{"formula": "hexagonal Mo3NbC2N2", "sg": "P-6m2", "case": "neutral N vacancy, cell size N_atoms = 32", "xc": "r²SCAN", "density of states within about 0.4 eV of the Fermi level [states/eV per atom]": 0.308}
{"formula": "tetragonal ordered LaAg2In0.5Ga1.5", "sg": "P-4m2", "case": "Si at the In position, substituted fraction x = 1/4", "xc": "v2-sregTM", "density of states within about 0.4 eV of the Fermi level [states/eV per atom]": 0.584}
{"formula": "orthorhombic ordered Ga0.5Al0.5Sb", "sg": "C222", "case": "Te at the Sb position, 6.25% Te-doped", "xc": "HSE", "density of states within about 0.4 eV of the Fermi level [states/eV per atom]": 0.319}
{"formula": "tetragonal PdCo2Sc3", "sg": "P4/mmm", "case": "neutral Sc-on-Co antisite defect, cell size N_atoms = 24", "xc": "r²SCAN", "density of states within about 0.4 eV of the Fermi level [states/eV per atom]": 0.454, "spin polarisation near the Fermi level [%]": 27.42, "net spin moment of the cell [μB]": 3.516, "largest spin moment on one atom [μB]": 1.286}